Calculated properties

tetragonal Sc2HfPd in No. 123; MS2; density of states within about 0.2 eV of the Fermi energy 1.126 states/eV per atom; avg. Fermi velocity vF 2.971 10⁵ m/s
ZrIn2Ga in I4/mmm, at 1.5 GPa; PBEsol+SOC; density of states within about 0.2 eV of the Fermi energy 0.300 states/eV per atom; avg. Fermi velocity vF 7.228 10⁵ m/s
orthorhombic SrCd2O3 in No. 65; CHGNet 0.3.0 (machine-learned potential); lowest optical-branch frequency at the BZ center (negative for an imaginary mode) -241.7 1/cm
orthorhombic CrRe3Fe2Al2 in No. 69; SevenNet-0 (machine-learned potential) (remark: doubtful: it relaxed to a cell whose proportions differ from the given one's by over 8%); volume per atom 13.4 Å³/atom
trigonal NbSn3S8 in No. 164; r2SCAN+D3(BJ); volume per atom 22.6 Å³/atom
trigonal Rb2TeO3 in No. 150; PET-OMAD-S (machine-learned potential) (remark: without LO-TO splitting); highest-frequency Γ mode without LO–TO splitting 734 1/cm
rhombohedral Ti2W3 in No. 166; PBEsol; volume per atom 15.6 Å³/atom
rhombohedral GaAlNAs in No. 160; r2SCAN (remark: without LO-TO splitting); highest-frequency Γ mode without LO–TO splitting 681 1/cm